| formula | space group | method | result |
|---|---|---|---|
| ScPd<sub>5</sub> | #65 | DFT-r2SCAN | calculated E<sub>g</sub> 0.00 eV |
| C20H16Cl2O4 | P-1 | r²SCAN+rVV10 | formation energy per atom -0.19 eV atom⁻¹ |
| La4Ni2Ga5 | P2/m | DFT-r2SCAN | imaginary part of the dielectric constant due to interband transitions at 3 eV 11; imaginary part of the dielectric constant due to interband transitions at 5 eV 6.9 |
| CH<sub>6</sub>N<sub>2</sub>O<sub>3</sub> | #60 | r²SCAN+rVV10 | minimum hydrogen–nitrogen bond distance d<sub>min</sub> 1.01 Å; minimum hydrogen–oxygen bond distance d<sub>min</sub> 1.01 Å; minimum carbon–oxygen bond distance d<sub>min</sub> 1.27 Å |